## monoclinic hafnium dioxide in P2_1/c, magnesium substituting for hafnium (Mg_Hf), spin state with total moment 1 μB for defect charge +1 and 0 μB for defect charge 0
r2SCAN results
remark: the same atoms are lower as another defect; from an extrapolated curve; such values missed their lab check
energy released on relaxing charge state +1 from the equilibrium geometry of charge state 0 to its own: 0.72 eV
electron–phonon coupling strength (Huang–Rhys factor) in charge state +1, from the geometry of charge state 0: 21